DFT results

| Crystal | Case | Method | Remark | Result |
|---|---|---|---|---|
| Ru(0001) (clean surface) | C atom (in C14H17Ru; bonded to 3 H and C) of the adsorbed product of the step Ru(EtCp)2 → C14H17Ru* + H* (Ru(EtCp)2 dissociates at a C-H bond of an ethyl's CH3), coverage 0.99 per nm² | r²SCAN ΔSCF on r²SCAN+rVV10 geometries | not checked against measurements; the product may have lower forms | initial-state part of the C 1s shift (relative to C bonded to 3 H and C in gaseous Ru(EtCp)2, after adding the adsorbate-free surface's work function) 1.84 eV |
| am-Al₂O₃ with a surface OH concentration of 7.2 per nm² | C atom (bonded to O and 2 C; C-O 1.25 Å, C-C 1.39 to 1.54 Å) of intact adsorbed hexafluoroacetylacetone (enol), coverage 0.90 per nm² | r²SCAN ΔSCF on r²SCAN+rVV10 geometries | not checked against measurements; one small patch, and a learned potential made the glass; the surface is metastable, as it has a lower form | initial-state part of the C 1s shift (relative to C bonded to O and 2 C in gaseous Hhfac, 1.23, 1.43 and 1.54 Å from its heavy neighbours) -0.07 eV |
| Si(100)-(2×1) with every dimer capped by one OH and one H, the OH groups aligned on one side of the row | C atom (in C5H9N2, which has no bond to the surface; bonded to H, C and N; one of 2 alike) of reacted 1,3-dimethylimidazol-2-ylidene (turned into C5H9N2 (with H from the slab, with no bond to the surface)), coverage 0.85 per nm² | r²SCAN ΔSCF on r²SCAN+rVV10 geometries | not checked against measurements; other products may be lower | initial-state part of the C 1s shift (relative to C bonded to H, C and N in gaseous IMe) 1.95 eV |